Simulation summary

Within GGA-PBEsol, Pb₂MgS₂Se (P3m1, trigonal) (with the lattice vectors of Pb₂CdS₂Se) is found to have a theoretical electronic band gap of 0.53 eV. Within revTPSS, Na₂O (sodium oxide) (Pn-3m, cubic) (at p = 2 GPa) is found to have a theoretical electronic band gap of 0.79 eV. half-Heusler ZrPtGe (F-43m) (on the lattice of TiPtGe) was studied in r²SCAN, where its theoretical electronic band gap equals 1.53 eV. W2GeSi (P-6m2) was studied in GGA-PBEsol, where its theoretical electronic band gap equals 0.00 eV. Within r²SCAN, a 2D sheet of GeP (germanium phosphide) (biaxial strain ε∥ = +1%) is found to have a theoretical electronic band gap of 1.83 eV. ZnCdSi₂O₆ (Cm, monoclinic) (biaxially strained by +0.75% in the (010) plane) was studied in GGA-PBEsol, where its theoretical electronic band gap equals 1.27 eV. Within HSE06@PBE, HfSiC₂ (R3m, rhombohedral) is found to have a theoretical electronic band gap of 2.07 eV. Within vdW-DF-C09, Sc5Al3N8 (Pm) (-2.4% biaxial strain in the (001) plane) is found to have a theoretical electronic band gap of 0.29 eV.